First-principles data

ωB97M-V//ωB97X-D3(BJ) gives the post-reaction complex of the ligand exchange HfI4 + In(CH3)3 → Hf(CH3)I3 + In(CH3)2I in the gas phase (singlet spin state) (remark: not checked against measurements) a ΔH_298 with respect to the isolated reactants of -83.7 kJ/mol.
DFT-r2SCAN gives Co on the Al site (Co_Al) in rhombohedral lanthanum aluminate a m_loc(Co), q = +1, PAW-sphere projection of 0.88 μB, a m_loc(Co), q = -1, PAW-sphere projection of 2.64 μB and a m_loc(Co), q = -2, PAW-sphere projection of 1.98 μB.
rev-vdW-DF2//r2SCAN+rVV10 predicts that the etch step *GaF + HCl(g) → *GaF-Cl + H (on 1 N), where Cl is shared with Ga (HCl splitting its H-Cl bond) on 3/4-ML F-covered GaN(0001) (ML = one F per top Ga) (one Ga at the site coordinated before the step to F at 1.77 Å and N at 1.95, 1.97 and 1.97 Å, 1.05 nm² simulation cell) (remark: not checked against measurements; the polar slab has an unscreened field) has a reactant adsorption energy before reaction (negative means binding) of -0.16 eV.
DFT-HSE06 gives the H interstitial next to Nb on the Zr site (H_i–Nb_Zr) in monoclinic zirconia [No. 14] (charge +1, spin 1/2, about C1 symmetry, nucleus: Zr with 7 O at 2.05 to 2.26 Å, 3.41 Å from the atom with the most spin) (remark: hardly checked against measurements for such a metal; the isotropic part lacks core polarization) a ⁹¹Zr anisotropic hyperfine coupling constant b (A∥ = a + 2b) of 0.50 MHz.